Computed values

crystal, space group, system, method, surface energy per unit area [J m-2]
SrIrSi, P4/nmm, "(100) face, 6.1 Å thin film", MACE-MPA-0 (machine-learned potential), 1.00